Calculated properties

ωB97X-D3(BJ) run on gaseous SF2Br⁻, singlet, anion of: bromodifluorosulfur finished: distance from the S centre to the nearest ligand F atom = 1.620 angstrom, longest centre–ligand distance r_max(S–F) = 1.718 angstrom, S–Br interatomic distance = 2.634 angstrom, θ_min(Br–S–F) = 88 °, θ_max(Br–S–F) = 178 °, θ(F–S–F) = 90 °
ωB97X-D3(BJ) run on gaseous SF5Cl⁺, doublet, cation of: chloropentafluorosulfur finished: distance from the S centre to the nearest ligand F atom = 1.500 angstrom, longest centre–ligand distance r_max(S–F) = 1.537 angstrom, S–Cl interatomic distance = 2.639 angstrom, θ_min(Cl–S–F) = 81 °, θ_max(Cl–S–F) = 180 °, smallest F–S–F bond angle = 89 °
ωB97X-D3(BJ) run on gaseous SF4, name: sulfur tetrafluoride finished: distance from the S centre to the nearest ligand F atom = 1.556 angstrom, longest centre–ligand distance r_max(S–F) = 1.651 angstrom, smallest F–S–F bond angle = 88 °, max. bond angle F-S-F = 173 °